Computed values

Formula	Space group	Method	Remark	Computed lowest direct bandgap [eV]
Tm2S3	P63/mcm	r2SCANh	4f levels left out	2.55